First-principles data

Nb2Mo2S5Se3, sheet; PBE; electronic density of states near the Fermi level (within about 0.2 eV): 0.553 states/eV per atom
BiInAsSb (R3m), in the BiAlAsSb lattice; r2SCAN+SOC; electronic density of states near the Fermi level (within about 0.2 eV): 0.470 states/eV per atom